| Compound | System | Functional | Remark | log10 of the ZPE-corrected reverse rate constant in s⁻¹ at 125 °C | log10 of the ZPE-corrected reverse rate constant in s⁻¹ at 400 °C |
|---|---|---|---|---|---|
| oxygen vacancy near the interface of a HfO2/SiO2 bilayer on (001)-oriented Si0.75Ge0.25 strained to the lattice parameter of Si | 2.6 Å into the amorphous SiO2 from interface 1, the upper (001) face of Si0.75Ge0.25 against SiO2, total charge 0, reaction: among the atoms of Si-Si + HF, a step that breaks F-H and forms Hf-O, O-Hf, Si-H and Si-F | HSE06 + transition-state theory with a kT/h prefactor | one path at one site in one model; a more direct path may be much lower; not checked against measurements | -43.4 | -20.2 |
| V_N near the interface of coherently strained Al0.25Ga0.75N on GaN(0001) | 6.2 Å into the GaN from interface 2, the N face, (000-1), of GaN against Al0.25Ga0.75N, total charge +1, reaction: the N vacancy + H2 → 2 H on its cations | r2SCAN + transition-state theory with a kT/h prefactor | one path at one site in one model; not checked against measurements | -11.0 | -1.0 |
| an O vacancy near the interface of HfO2 on Ge(001) | 0.4 Å into the amorphous HfO2 from interface 1, the upper (001) face of Ge against HfO2, total charge +2, reaction: H in the O vacancy + H on a nearby anion → the vacancy + H2 | HISS + transition-state theory with a kT/h prefactor | one path at one site in one model; the vacancy has moved by the end; not checked against measurements | 3.2 | 7.4 |
| Si dangling bond with three Si back-bonds in the near-interface region of Si(001) covered by SiO2, model 3 | 0.8 Å into the Si from interface 2, total charge 0, reaction: Si• + HF → Si-F + H | r2SCAN + transition-state theory with a kT/h prefactor | one path at one site in one model; the released atom ends up bonded, not free; the products have a lower arrangement; not checked against measurements | -4.1 | 3.1 |